First-principles data

| compound | symmetry | functional | reflectance trough wavelength [nm] | reflectivity at the dip [%] |
|---|---|---|---|---|
| Ni2PdTi2 | P4/mbm | r2SCAN | 660 | 48 |